Within RPA@r2SCAN, NaCaTlSi (space group F-43m, cubic) is found to have a formation enthalpy of -0.10 eV per atom.

Hf5Bi4 (space group I4/m, tetragonal) was studied in DFT-PBEsol, where its formation enthalpy equals -0.20 eV per atom.

Ti2FeCo9 (space group P4/mmm, tetragonal) was studied in optPBE-vdW (remark: doubtful: it includes the strain energy of another functional's geometry), where its formation enthalpy equals -0.16 eV per atom.

Within DFT-r2SCAN, CaCuF6 (space group R-3, rhombohedral) (remark: doubtful: it includes the strain energy of another functional's geometry) is found to have a formation enthalpy of -2.30 eV per atom.

Within rev-vdW-DF2, Bi4Ga4Se8TeS3 (space group Pm, monoclinic) is found to have a formation enthalpy of -0.43 eV per atom.

Within DFT-PBEsol, MgCdZn4O6 (space group P3m1) is found to have a formation enthalpy of -1.58 eV per atom.

Within DFT-PBEsol, Cd2Zn3S2Se3 (space group Imm2, orthorhombic) is found to have a formation enthalpy of -0.66 eV per atom.

CBr4 (space group Fdd2, orthorhombic) was studied in r2SCAN+D3(BJ), where its formation enthalpy equals -0.02 eV per atom.

Cs3MoO8 (space group I-42m, tetragonal) was studied in DFT-HSE06 (remark: doubtful: it includes the strain energy of another functional's geometry), where its formation enthalpy equals -1.19 eV per atom.

Within DFT-HSE06, Sc4AgNi2Zn (space group R-3m) is found to have a formation enthalpy of -0.37 eV per atom.

TiTaNb (space group P3m1, trigonal) was studied in DFT-HSE06 (remark: doubtful: it includes the strain energy of another functional's geometry), where its formation enthalpy equals 0.04 eV per atom.

LuZnSn2 (space group P4/nmm, tetragonal) was studied in PET-OMAD-S (machine-learned potential), where its formation enthalpy equals -0.46 eV per atom.

Ge3NO4F3 (space group R3, rhombohedral) was studied in r2SCAN+rVV10, where its formation enthalpy equals -1.27 eV per atom.

InGa3AsSb3 (space group Amm2) was studied in MS2 (remark: doubtful: it includes the strain energy of another functional's geometry), where its formation enthalpy equals -0.14 eV per atom.

rhombohedral ZnIn2S4 (space group R3m, rhombohedral) was studied in r2SCAN+D3(BJ), where its formation enthalpy equals -0.81 eV per atom.

CoNiCu3 (space group Fmm2, orthorhombic) (Fmm2-ordered) was studied in DFT-PBEsol, where its formation enthalpy equals 0.04 eV per atom.

Within DFT-PBEsol, CuHg2ScSe4 (space group Cm, monoclinic) is found to have a formation enthalpy of -0.56 eV per atom.

Within DFT (LDA), Mg3Pt2In2 (space group R-3m, rhombohedral) (remark: doubtful: it includes the strain energy of another functional's geometry) is found to have a formation enthalpy of -0.60 eV per atom.

MgSn5O6 (space group P4mm, tetragonal) was studied in rev-vdW-DF2, where its formation enthalpy equals -1.61 eV per atom.

Within DFT-HSE06, CuMoO4-III (remark: not the ground state) is found to have a formation enthalpy of -1.50 eV per atom. In the lab, it shows a formation enthalpy of -225 kcal/mol (298 K).

Within r2SCAN+D3(BJ), C5H8Cl8V2O5 (space group P2_1/c, monoclinic) is found to have a formation enthalpy of -0.92 eV per atom.

Co4Cu3Ni (space group Immm, orthorhombic) was studied in DFT-r2SCAN, where its formation enthalpy equals 0.09 eV per atom.

Within PET-OMat-S (machine-learned potential), NiCu6 (space group R-3m, rhombohedral) is found to have a formation enthalpy of 0.04 eV per atom.

Within DFT-HSE06, MgRuIn (space group Amm2) is found to have a formation enthalpy of -0.14 eV per atom.

Hf3Zr3PtCu (space group R3) was studied in DFT-r2SCAN, where its formation enthalpy equals -0.26 eV per atom.

Within SOGGA11, FrRb2VTe4 (space group I-42m, tetragonal) is found to have a formation enthalpy of -0.74 eV per atom.

Within PET-OMat-S (machine-learned potential), Ni2Au (space group P-3m1, trigonal) is found to have a formation enthalpy of 0.17 eV per atom.

Na2Li2SeTe (space group P4mm, tetragonal) was studied in WC (remark: doubtful: it includes the strain energy of another functional's geometry), where its formation enthalpy equals -1.07 eV per atom.

Within DFT-r2SCAN, La2PdMgSb2O2 (space group P-4m2, tetragonal) is found to have a formation enthalpy of -2.07 eV per atom.

La3Ru2Si3 (space group C2/m) was studied in PET-OMat-S (machine-learned potential), where its formation enthalpy equals -0.57 eV per atom.

CoAu5In2Bi2 (space group P3m1, trigonal) was studied in DFT-PBEsol, where its formation enthalpy equals 0.02 eV per atom.

Mg4CdHgSn2Se8 (space group Pm, monoclinic) was studied in DFT-PBEsol, where its formation enthalpy equals -0.75 eV per atom.